Calculated properties

Compound; Symmetry; Case; Theory; Remark; Result
Sn2Si4C5Ge; Pm; -; GGA-PBE; -; "lattice constant a 5.907 Å; lattice constant b 3.327 Å; lattice constant c 8.467 Å"
In2AlGaO6; R3; -; r2SCAN+D3(BJ); -; "calculated widest gap near the Fermi level 2.902 eV; calculated gap between filled and empty levels 2.902 eV"
tin monotelluride; Immm; Al substituting for Sn (Al_Sn), under -2% of biaxial strain in the (110) plane, 1 in 16; r2SCAN+rVV10; -; calculated gap between filled and empty levels 0.000 eV
A15 Zr3Au; -; neutral Au on the Zr site (Au_Zr), 32-atom cell; GGA-PBE; doubtful: the average over energy may be far from the value at the Fermi level itself, and can even change the other way; density of states within about 0.4 eV of the Fermi level 0.953 states/eV per atom